Simulation summary

Within r2SCAN+D3(BJ), C10H6Br2AgI4N2 (P-1) is found to have a volume of 18.3 Å3/atom.

Ba2HfS4 (Pbam) was studied in PBEsol, where its volume equals 26.5 Å3/atom.